First-principles data

According to r²SCAN, W diffusion along the Σ11 (332)[1-10] symmetric tilt grain boundary in bcc Mo (remark: this method missed its lab check) has an activation energy for migration of the W–vacancy pair on Mo sites along [1$\bar{1}$0] of 1.63 eV, an activation energy for migration of the W–vacancy pair on Mo sites along [11$\bar{3}$] of 1.27 eV, a migration energy of the W interstitial or interstitialcy along [1$\bar{1}$0] of 1.11 eV and a migration energy of the W interstitial or interstitialcy along [11$\bar{3}$] of 0.85 eV.